{"formula": "tetragonal Sr₂AlTaO₆", "sg": "P4/mmm, No. 123", "case": "lattice fixed to that of Ba₂AlTaO₆", "xc": "DFT (PBEsol)", "bulk modulus B [GPa]": 139}